{"compound": "InGa2AsSb2", "space_group": "I-4m2, No. 119", "system": "Sn replacing In, 1 of 5 replaced", "method": "MACE-MPA-0 (machine-learned potential)", "substitution energy [eV]": 0.32}
{"compound": "ThNiIn", "space_group": "P31m, No. 157", "system": "Al replacing In, 1 of 9 replaced", "method": "MACE-MPA-0 (machine-learned potential)", "substitution energy [eV]": -0.28}